compound, space group, system, method, result
K2PtC2, P-3m1, +1% strain applied along the [11-20] axis, DFT-PBE, ΔE vs. the undeformed cell 0.208 meV/atom; axial stress under uniaxial loading (tensile positive) 0.266 GPa
trigonal Se, -, -1.6% strain applied along the [11-20] axis, PBE+D3(BJ), ΔE vs. the undeformed cell 0.524 meV/atom; axial stress under uniaxial loading (tensile positive) -0.434 GPa
InF3, Pm-3m, -3% biaxial strain in the (110) plane, DFT (LDA), ΔE vs. the undeformed cell 16.18 meV/atom; ⟨σ_∥⟩ (tension positive) -5.192 GPa
Al4PAs3, Pmm2, biaxially strained by -2.4% in the (001) plane, GFN1-xTB (tight binding), ΔE vs. the undeformed cell 7.093 meV/atom; ⟨σ_∥⟩ (tension positive) -2.286 GPa
orthorhombic Ba2LaCu3O7, -, biaxially strained by -2% in the (001) plane, PET-MAD-S 1.6 (machine-learned potential), ΔE vs. the undeformed cell 9.881 meV/atom; ⟨σ_∥⟩ (tension positive) -6.016 GPa
antiperovskite Na3OCl, -, "+2% (111) biaxial strain, out-of-plane dimension fixed", PET-OMAD-S (machine-learned potential), ΔE vs. the undeformed cell 3.456 meV/atom; ⟨σ_∥⟩ (tension positive) 1.483 GPa
In3Ga3AlSb7, R3m, "-3% [0001] uniaxial strain, lateral dimensions fixed", LAK, ΔE vs. the undeformed cell 9.099 meV/atom; axial stress under uniaxial loading (tensile positive) -2.833 GPa
PdRuSi, P-62m, +2% biaxial strain in the (0001) plane, MACE-MPA-0 (machine-learned potential), ΔE vs. the undeformed cell 3.830 meV/atom; ⟨σ_∥⟩ (tension positive) 1.909 GPa
V2RuFe, P4/mmm, biaxially strained by +1.6% in the (100) plane, CHGNet 0.3.0 (machine-learned potential), ΔE vs. the undeformed cell 2.183 meV/atom; ⟨σ_∥⟩ (tension positive) 1.624 GPa
RuCo2NiSi4, R-3m, -3.6% uniaxial strain along [11-20], MACE-MPA-0 (machine-learned potential), ΔE vs. the undeformed cell 5.419 meV/atom; axial stress under uniaxial loading (tensile positive) -4.000 GPa
Ga2Al3As5, I-4m2, biaxially strained by -1.6% in the (001) plane, GFN1-xTB (tight binding), ΔE vs. the undeformed cell 3.028 meV/atom; ⟨σ_∥⟩ (tension positive) -1.375 GPa
rutile TiO2, P42/mnm, +1% strain applied along the [100] axis, DFT-PBEsol, ΔE vs. the undeformed cell 0.366 meV/atom; axial stress under uniaxial loading (tensile positive) 1.334 GPa
ZrTi3O8, C222, +1.2% biaxial strain in the (100) plane, GFN1-xTB (tight binding), ΔE vs. the undeformed cell 1.870 meV/atom; ⟨σ_∥⟩ (tension positive) 2.256 GPa
WMo2, Fmmm, -1% biaxial strain in the (100) plane, EAM (force field), ΔE vs. the undeformed cell 5.243 meV/atom; ⟨σ_∥⟩ (tension positive) -5.354 GPa
SnSiO4, Cmmm, -0.8% strain applied along the [100] axis, CHGNet 0.3.0 (machine-learned potential), ΔE vs. the undeformed cell 0.733 meV/atom; axial stress under uniaxial loading (tensile positive) -2.927 GPa
rutile ZnF2, -, +3% strain applied along the [001] axis, DFT-PBE, ΔE vs. the undeformed cell 3.421 meV/atom; axial stress under uniaxial loading (tensile positive) 3.091 GPa